Calculated properties

We ran DFT-r2SCAN on monoclinic GdBiO4 [#14] and found that its RMS atomic displacement (Gd, a axis, 298 K) is 0.077 angstrom, its square root of the b-axis mean-square displacement of Gd at 298 K is 0.067 angstrom, its Gd c-axis RMS displacement at 298 K is 0.067 angstrom, its RMS atomic displacement (Bi, a axis, 298 K) is 0.060 angstrom, its square root of the b-axis mean-square displacement of Bi at 298 K is 0.060 angstrom and its Bi c-axis RMS displacement at 298 K is 0.059 angstrom.
We ran r2SCAN+U on monoclinic Na3FeO3 [#14] and found that its RMS atomic displacement (Na, a axis, 298 K) is 0.114 angstrom, its square root of the b-axis mean-square displacement of Na at 298 K is 0.117 angstrom, its Na c-axis RMS displacement at 298 K is 0.112 angstrom, its RMS atomic displacement (Fe, a axis, 298 K) is 0.077 angstrom, its square root of the b-axis mean-square displacement of Fe at 298 K is 0.084 angstrom and its Fe c-axis RMS displacement at 298 K is 0.075 angstrom.
When monoclinic Ti2Nb2C3 [#12] is calculated with DFT-r2SCAN, the RMS atomic displacement (C, a axis, 298 K) is 0.061 angstrom, the square root of the b-axis mean-square displacement of C at 298 K is 0.058 angstrom and the C c-axis RMS displacement at 298 K is 0.060 angstrom.
When trigonal SrNi2F6 [#162] is calculated with r2SCAN+U, the Sr c-axis RMS displacement at 298 K is 0.080 angstrom, the rms displacement of Sr perpendicular to c at 298 K is 0.099 angstrom, the Ni c-axis RMS displacement at 298 K is 0.100 angstrom, the rms displacement of Ni perpendicular to c at 298 K is 0.085 angstrom, the F c-axis RMS displacement at 298 K is 0.130 angstrom and the rms displacement of F perpendicular to c at 298 K is 0.118 angstrom.